Compound; Space group; Case; Functional; Remark; Distance from the Cu atom to its nearest neighbour, As (charge +1) [Å]; Displacement of the Cu atom from the lattice site (charge +1) [Å]; Distance from the Cu atom to its nearest neighbour, As (charge -1) [Å]; Displacement of the Cu atom from the lattice site (charge -1) [Å]; Distance from the Cu atom to its nearest neighbour, As (charge -2) [Å]; Displacement of the Cu atom from the lattice site (charge -2) [Å]
AlAs8Ga7; F-43m; substitutional Cu impurity at the Ga site, an ordered alloy, on the 4a site with 4 As neighbours at a mean 2.46 Å; DD-RSH-CAM; this charge state isn't settled; 2.35; 0.01; 2.42; 0.03; 2.37; 0.02